First-principles data

[DFT (r2SCAN)] α-Ga2O3 (R-3c) with Nb on 1.56% of the Ga sites (6.5×10²⁰ cm⁻³), periodic array of neutral dopants, at the undoped r2SCAN lattice, no spin-orbit coupling (remark: not checked against measurements; dopant states pin the Fermi level, so the carrier count is an estimate): mean energy of the lowest majority-spin Nb d level in the conduction band (above the valence band edge) = 3.93 eV, bottom of the lowest majority-spin Nb d level in the conduction band (above the valence band edge) = 3.92 eV, top of the lowest majority-spin Nb d level in the conduction band (above the valence band edge) = 3.93 eV, filling of the lowest majority-spin Nb d level in the conduction band = 94 %, share on Nb of the lowest majority-spin Nb d level in the conduction band = 79 %